Calculated properties

InGaZnO₄ in the amorphous phase, O atom (bonded to 2 In, 1 Ga and 1 Zn; to 1 In, 1 Ga and 1 Zn without the defect; 3.98 Å from the defect) at interstitial H (charge -1; as a hydroxyl; nearest metals In at 2.6 Å, Zn at 2.6 Å, Ga at 2.7 Å, In at 2.7 Å and In at 2.7 Å)
functional: r2SCAN
remark: such values missed their lab check; a learned potential made the glass; metals trap two of the electrons, and in HSE06 such forms are almost never as stable as charge +1; the sign means little, as η is near 1
¹⁷O quadrupolar coupling constant C_Q: -2.57 MHz
ηQ: 0.99